Computed values

formula & system & functional & remark & thermodynamically stable charge state with EF at the valence band maximum of amorphous InGaZnO4 [e] & equilibrium charge state at EF = EC in a-InGaZnO4 [e] \\
\hline
V_O with added N near the a-SiO2/a-InGaZnO4 interface & 3.3 Å into the amorphous InGaZnO4 from interface 1 & HSE06 & one site in one model; shallow levels aren't counted; the passivant doesn't stay bonded at the defect; includes a wider rearrangement of the stack; its depth differs with its charge & 4 & -1 \\